First-principles data

We ran r2SCAN+rVV10 on tetragonal GaSn2As in I-42d and found that its atomic volume is 28.7 A^3/atom.
When F in an interstitial position (F_i) in orthorhombic ScFeB4 in Pbam is calculated with r²SCAN, the binding energy of an extra fluorine atom to the host lattice is -1.22 eV, the ΔV on adding one F atom is 19.7 Å3 and the net cell magnetic moment change ΔM for one added F atom is 7.89 μB.
When hexagonal InAlSe3 in P61 is calculated with HSE, the calculated minimum vertical gap between the valence and conduction bands is 2.71 eV, the calculated band gap including spin-orbit coupling is 2.56 eV, the theoretical density is 4.58 g/cm3 and the energy above the convex hull of competing phases is -7 meV/atom.
We ran r2SCAN+U on CaLaFeSbO6 in P1 and found that its ΔH_f is -2.62 eV per atom.